Task: estimate the DFT (LDA) result for a neutral Na vacancy defect (v_Na) (5-fold site) in Na3Tl2Br5 [C2/m] (30-atom cell).
Answer: calculated width of the largest electronic gap close to EF 3.337 eV and calculated E_gap (HOMO-LUMO) 0.000 eV

Q: What does vdW-DF-cx give for a (110)-oriented surface of Mg2AuAg [Fm-3m] (13.9 Å film) (remark: doubtful: it includes the strain energy of another functional's geometry)?
A: The E_surf is 1.1 J/m².

Task: estimate the DFT (r2SCAN) result for Sc incorporated on the Ba sublattice (Sc_Ba) (10-fold site) in BaIrO3 [C2/c] (1 in 6).
Answer: unit-cell edge length a 5.746 Å, lattice parameter b 9.895 Å, c-axis length 14.09 Å, mean distance between the dopant and its 10 nearest neighbours 2.551 Å and per-atom volume change ΔV/V0 -2.367 %

Task: estimate the vdW-DF-cx result for a (100)-oriented surface of Sr2O5I [C2] (4.5 Å film).
Answer: workfunction 2.5 eV

Task: estimate the WC result for a (100)-oriented surface of Cu2MnSiS4 [I-42m] (13.2 Å film).
Answer: largest atomic spin magnetic moment 3.996 Bohr magnetons

Q: What does DFT-PBEsol give for O incorporated on the F sublattice (O_F) in LiF2H [R-3m] (1 in 16)?
A: The substitution energy E_sub is 4.1 eV.

Task: estimate the DFT-PBEsol result for HfTi5N5 [C2/m].
Answer: density of states within about 0.4 eV of the Fermi energy 0.469 states/eV per atom

Q: What does HSEsol give for Sn incorporated on the Al sublattice (Sn_Al) (site 1 of 2) in MnGaAl [Amm2] (1 in 12) (remark: doubtful: the cells may be in different spin or electronic states, so their differences needn't come from the stated change)?
A: The density of states within about 0.4 eV of the Fermi energy is 0.311 states/eV per atom, the spin polarisation near the Fermi level is -10.59 %, the net spin magnetic moment per cell is 27.64 Bohr magnetons and the largest atomic spin magnetic moment is 3.116 Bohr magnetons.